DFT results

Calculations on the 9 O atoms (those within 4 Å of the defect) at an O vacancy holding one H (charge +1; as H on metal; the missing O was bonded to 2 In and 1 Ga; nearest metals Ga at 1.5 Å, In at 2.2 Å, In at 2.7 Å, Ga at 3.5 Å and Ga at 3.6 Å) in amorphous InGaZnO4 (cooled at 270 K/ps) with r²SCAN (remark: not checked against measurements; a learned potential made the glass; without the cell's charged background, about 0.2 eV higher per unit of positive charge) yield a mean O 1s binding energy shift in the initial-state approximation, relative to the same atoms without the defect of 0.01 eV.